First-principles data

Y-In compound Y3In4 (#148) by HSE06 -> electronic density of states near the Fermi level (within about 0.4 eV) 0.527 states/eV per atom